First-principles data

Si16BC14N in P-42m, (001) surface; r2SCAN meta-GGA; surface energy 2.46 J/m²
tetragonal Mo2Si in I4/mcm, No. 140, (332) surface plane; r2SCAN meta-GGA; surface energy 2.55 J/m²
tetragonal ErPtGa5 in P4/mmm, No. 123, (101) surface plane; r2SCAN meta-GGA; surface energy 1.03 J/m²
cubic FeTe2 in Pa-3, No. 205, (211) surface plane; r2SCAN+rVV10; surface energy 0.62 J/m²
tetragonal Ti2GeO6 in I41/amd, No. 141, (116) surface plane; r2SCAN+rVV10; surface energy 1.18 J/m²
orthorhombic LaY3Rh3PtSbTe3 in Amm2, No. 38, (001) surface plane; r2SCAN meta-GGA (remark: may be polar); surface energy 0.93 J/m²
orthorhombic YW2O6 in Pmc21, No. 26, (111) surface plane; r2SCAN meta-GGA; surface energy 1.30 J/m²
cubic Na4ZnGa12P10 in I-43m, No. 217, (110) surface plane; r2SCAN meta-GGA; surface energy 0.69 J/m²
tetragonal TiWRu4ZnSn in P4/mmm, No. 123, (113) surface plane; r2SCAN meta-GGA; surface energy 2.52 J/m²
hexagonal Ti3N in P6322, No. 182, (11-21) surface plane; r2SCAN meta-GGA; surface energy 2.30 J/m²
rock-salt MnN in Fm-3m, (110) surface; r2SCAN meta-GGA; surface energy 1.43 J/m²
monoclinic LuBO3 in C2/c, No. 15, (33-1) surface plane; r2SCAN meta-GGA; surface energy 0.83 J/m²
γ′-Fe3PdN, (110) surface plane; r2SCAN meta-GGA; surface energy 2.07 J/m²
rhombohedral LaZnO in R-3m, No. 166, (10-17) surface plane; r2SCAN meta-GGA; surface energy 0.73 J/m²
cubic FeCoNi6 in Fm-3m, No. 225, (331) surface plane; r2SCAN meta-GGA; surface energy 2.53 J/m²
Cs7Ag3 in P-3m1, (10-15) surface; DFT (PBEsol); surface energy 0.14 J/m²
Hg2Cd2GeS6 in Cc, (10-1) surface; r2SCAN+rVV10 (remark: perhaps lowered by a distortion); surface energy 0.51 J/m²
tetragonal Ta2Ru4ZnSn in P4/mmm, No. 123, (111) surface plane; r2SCAN meta-GGA; surface energy 2.69 J/m²
rock-salt PbSe in Fm-3m, No. 225, (210) surface plane; r2SCAN+rVV10; surface energy 0.45 J/m²
fergusonite YNbO4 in C2/c, (010) surface; r2SCAN meta-GGA; surface energy 0.80 J/m²
Li3AgNb4O12 in Im-3, (211) surface; r2SCAN meta-GGA (remark: perhaps lowered by a distortion); surface energy 1.04 J/m²
triclinic KNaSb2Se4 in P-1, No. 2, (001) surface plane; r2SCAN+rVV10; surface energy 0.25 J/m²
monoclinic LiZr3TaN6 in C2, No. 5, (10-1) surface plane; r2SCAN meta-GGA; surface energy 1.20 J/m²
LiSb3O8 in P21/c, (010) surface; r2SCAN meta-GGA; surface energy 1.48 J/m²
tetragonal PbGa2Te4 in I422, No. 97, (310) surface plane; r2SCAN+rVV10; surface energy 0.34 J/m²
orthorhombic BeGeN2 in Pna21, No. 33, (110) surface plane; r2SCAN meta-GGA; surface energy 2.10 J/m²
Li2PtO3 in Fddd, (102) surface; r2SCAN meta-GGA; surface energy 1.47 J/m²
cubic SrHfO3, (100) surface plane; r2SCAN meta-GGA; surface energy 1.26 J/m²
monoclinic ZrTi4Sn3O16 in Pc, No. 7, (411) surface plane; r2SCAN meta-GGA; surface energy 1.24 J/m²
orthorhombic Cu2O3 in Fdd2, No. 43, (111) surface plane; r2SCAN+U (remark: may be polar); surface energy 0.80 J/m²
BiInO3 in R3c, (02-21) surface; r2SCAN+rVV10; surface energy 1.16 J/m²
orthorhombic Ag2SiSeS2 in Cmc21, No. 36, (310) surface plane; r2SCAN+rVV10 (remark: perhaps lowered by a distortion); surface energy 0.43 J/m²